Crystal	Space group	Case	Theory	Calculated band gap [eV]	observed
SnMgS2	P4/nmm	-	rVV10	0.54	-
Ti3C2 MXene	P6_3/mmc	-	RPBE	0.00	-
Cd4SeTe3	P3m1	+2% equibiaxial strain in (0001)	PBE0@PBE	1.68	-
hexagonal BN	-	+1% equibiaxial strain in (0001)	LDA	3.35	unstrained BN (hexagonal, P63/mmc): band gap 6.4 eV (approximate)
GeSi2O6	C2/c	cell parameters taken from SnSi2O6	r²SCAN	3.59	-
Mo2SeTe3	P3m1	-	LDA	0.58	-
PbSnCaCl6	P312	-2.4% equibiaxial strain in (0001)	HSE06@PBE	3.90	-
CuCo	P-6m2	-0.8% equibiaxial strain in (11-20)	r²SCAN	0.00	-
Al5Y3N8	Cm	-	HSE06@PBE	3.03	-
GaHgSe2	I-42m	-	HSE06@PBE	0.57	-
MoSe2	-	nanosheet	GGA-PBE	1.44	-
Al2RhLi	Fm-3m	+2% (001) biaxial strain, out-of-plane dimension fixed	GGA-PBEsol	0.00	-